SnTa2Hf in P21/m, #11 was studied in mBEEF, where its electronic DOS in a window of about ±0.4 eV centered on the Fermi energy equals 0.752 states/eV per atom.
Within r2SCAN, a gallium substitutional in diamond (carbon) (1 of 54 replaced) (remark: doubtful) is found to have a mean dopant-site bond length (CN = 4) of 1.790 Å and a relative change in volume per atom of 3.630 %.
Within PBEsol, a (100) slab of CrRaS2 in P4/nmm, #129 (9.2 Å thin film) is found to have a workfunction of 3.13 eV.
Within HISS, a (110) slab of Sn3CdTe4 in P4/mmm, #123 (15.5 Å thin film) (remark: doubtful: it includes the strain energy of another functional's geometry) is found to have a surface energy σ of 0.18 J m⁻².